Simulation summary

Within B3LYP-D4/C-PCM with 12 explicit outer waters, Cu(C3H4N2)(OH)(H2O)3⁺ (aq) (square pyramidal, doublet, ligand bound by 1 ring N, protonated at ring N; ligand, in any protonation state: pyrazole) is found to have a mean Cu–N_ring bond distance of 2.002 Å, a Cu–O(H) bond length (avg.) of 1.944 Å, a Cu–water bond distance (avg.) of 2.137 Å, a nHB donated to outer-shell waters of 7 and a number of H-bonds accepted from outer-shell waters of 3.

Within B3LYP-D4/C-PCM with 12 explicit outer waters, Cu(C2H3N3)(H2O)2⁺ (aq) (T-shaped, singlet, ligand bound by 1 ring N, protonated at ring N; ligand, in any protonation state: 1,2,3-triazole) is found to have a mean Cu–N_ring bond distance of 1.925 Å, a Cu–water bond distance (avg.) of 2.115 Å, a nHB donated to outer-shell waters of 5 and a number of H-bonds accepted from outer-shell waters of 3.

[Cu(C3H4N2)2(H2O)3]²⁺ in aqueous solution (square pyramidal, doublet, ligand bound by 2 ring N, protonated at ring N ×2; ligand, in any protonation state: imidazole) was studied in B3LYP-D4/C-PCM with 12 explicit outer waters, where its mean Cu–N_ring bond distance equals 1.987 Å, its Cu–water bond distance (avg.) equals 2.116 Å, its nHB donated to outer-shell waters equals 6 and its number of H-bonds accepted from outer-shell waters equals 2.

aqueous [Cu(C2H4N4)(OH)(H2O)3]⁺ (square pyramidal, doublet, ligand bound by 1 ring N, protonated at ring N; ligand, in any protonation state: 3-amino-1,2,4-triazole) was studied in B3LYP-D4/C-PCM with 12 explicit outer waters, where its mean Cu–N_ring bond distance equals 1.995 Å, its Cu–O(H) bond length (avg.) equals 1.933 Å, its Cu–water bond distance (avg.) equals 2.150 Å, its nHB donated to outer-shell waters equals 7 and its number of H-bonds accepted from outer-shell waters equals 6.

Cu(C5H5N)(H2O)2⁺ (aq) (T-shaped, singlet, ligand bound by 1 ring N; ligand, in any protonation state: pyridine) was studied in B3LYP-D4/C-PCM with 12 explicit outer waters, where its mean Cu–N_ring bond distance equals 1.924 Å, its Cu–water bond distance (avg.) equals 2.137 Å, its nHB donated to outer-shell waters equals 4 and its number of H-bonds accepted from outer-shell waters equals 2.

Within B3LYP-D4/C-PCM with 12 explicit outer waters, [Cu(C7H3NO4)(H2O)2]⁰(aq) (square pyramidal, doublet, ligand bound by 2 carboxyl O and 1 ring N; ligand, in any protonation state: dipicolinate) is found to have a mean Cu–N_ring bond distance of 1.929 Å, a mean coordination bond length ⟨Cu–O(carboxyl)⟩ of 2.053 Å, a Cu–water bond distance (avg.) of 2.104 Å, a nHB donated to outer-shell waters of 4 and a number of H-bonds accepted from outer-shell waters of 5.